Computed values

Q: What does r²SCAN on HSE06 geometries give for a Mn dopant on a Ga site (MnGa) in ZnGaInO4 (space group P2/m) (Ga and Zn ordered in rows, charge 0, spin 2, about Cs symmetry, nucleus: In with 6 O at 2.14 to 2.25 Å, 3.63 Å from the atom with the most spin, mean of 2 alike) (remark: the isotropic part lacks core polarization)?
A: The ¹¹⁵In isotropic hyperfine constant is 13.3 MHz and the anisotropic ¹¹⁵In hyperfine interaction constant b (A∥ = a + 2b) is 0.79 MHz.

Task: estimate the DFT-HSE06 result for an Al dopant on an In site (AlIn) in bixbyite In2O3 (charge +1, spin 1/2, on the In site with 6 O at a mean 2.19 Å, about C2 symmetry, nucleus: In with 6 O at 2.13 to 2.25 Å, 4.21 Å from the atom with the most spin, mean of 2 alike) (remark: the isotropic part lacks core polarization).
Answer: ¹¹⁵In isotropic hyperfine constant -8.46 MHz and anisotropic ¹¹⁵In hyperfine interaction constant b (A∥ = a + 2b) 0.26 MHz